Simulation summary

compound	case	method	remark	highest Γ-point phonon frequency [cm^-1]
cubic perovskite PbMoO<sub>3</sub>	at p = 4 GPa	PBEsol	without LO-TO splitting	615